- MgIr3Si7 (#167): r2SCAN solar absorptance of a flat surface 57 %, plasmonic figure of merit −ε′/ε″ at 350 nm 0.00, reflectivity at 350 nm 47 %, luminous transmittance in daylight (10 nm film) 29 %, absolute reflectance anisotropy between polarizations at 350 nm 8 points, principal plasma energy ratio ħω_p,mid/ħω_p,max 0.99
- SrSnP (#129): r2SCAN+rVV10 solar absorptance of a flat surface 55 %, plasmonic figure of merit −ε′/ε″ at 633 nm 0.00, reflectivity at 633 nm 40 %
- CaPbCl4 (#123): r2SCAN+rVV10 formation enthalpy -2.10 eV/atom
- Ge2N3H (#36): r2SCAN (remark: without LO-TO splitting) highest optical phonon frequency at Γ 3452 cm-1